Calculated properties

One excess Al atom in cubic NiSi2 (Fm-3m) (on a Si site, having kicked out the Si atom) was studied in DFT-PBEsol (remark: not checked against measurements; a lower pair with a displaced host atom isn't counted; the real crystal may never be dilute in its defects), where its E_f − E_f,min for Al sites, Ni-rich limit bounded by zero native defect formation energy equals 4.04 eV, its E_f − E_f,min for Al sites, Si-rich limit bounded by zero native defect formation energy equals 3.33 eV and its formation energy above that of the most favorable Al site, for chemical potentials at the middle of their allowed range equals 3.68 eV.